Task: estimate the PBEsol result for the (10-10) surface of BaRuV2O8 [P-3m1] (9.5 Å film).
Answer: DOS near EF (about ±0.2 eV) 0.325 states/eV per atom, near-EF spin polarization 89.55 % and maximum atom-resolved spin moment 0.576 μB

Task: estimate the PBEsol result for the (101) surface plane of tetragonal Cu4 Mn1 Sc5 [P4/mmm] (film thickness 12.5 Å).
Answer: calculated band gap 0.00 eV

Task: estimate the r2SCAN result for monoclinic Pd1 Pt1 Te4 [C2/m].
Answer: DOS near EF (about ±0.4 eV) 0.412 states/eV per atom

Task: estimate the PBEsol result for a (11-20) thin film of Ge1 Ni3 Si1 (around 8 Å in thickness, indices relative to the ordered structure's axes).
Answer: calculated band gap 0.00 eV

Task: estimate the HSE06 result for the (100) surface plane of tetragonal ordered In0.8Ga0.2As [I-4m2] (film thickness 4.2 Å).
Answer: surface formation energy 0.44 J/m^2

Task: estimate the r2SCAN+SOC result for In substituting for Au in tetragonal Au1 Ca2 Cu3 Ge4 [P-4m2] (substituted fraction x = 1/4).
Answer: DOS near EF (about ±0.4 eV) 0.349 states/eV per atom

Task: estimate the SCAN+rVV10 result for monoclinic Mo2 V7 [C2/m].
Answer: DOS near EF (about ±0.2 eV) 1.329 states/eV per atom

Task: estimate the PBEsol result for the (001) surface of wolframite-type GaTaO4 [P2/c] (12.4 Å film).
Answer: conduction band minimum below the vacuum level 3.96 eV

Task: estimate the PBEsol result for Ge substituting for Ga (next to 4 Sb) in tetragonal ordered In0.25Ga0.75P0.5Sb0.5 [P-4m2] (substituted fraction x = 1/12).
Answer: ΔE_sub 0.89 eV

Q: What does r2SCAN+SOC give for Cu substituting for Ag (14-fold site) in tetragonal Ag6 Sn2 Sr1 [P4/mmm] (substituted fraction x = 1/24)?
A: The DOS near EF (about ±0.4 eV) is 0.279 states/eV per atom.

Q: What does r2SCAN give for Ti substituting for Mo in scheelite-type calcium molybdate [I4_1/a] (substituted fraction x = 1/8)?
A: The net magnetic moment of the simulation cell (spin only) is 2.001 μB and the maximum atom-resolved spin moment is 0.358 μB.

Task: estimate the PBEsol result for a neutral Pd-on-P antisite in hexagonal Ba1 P1 Pd1 [P-6m2] (24-atom host supercell) (remark: doubtful).
Answer: DOS near EF (about ±0.4 eV) 0.531 states/eV per atom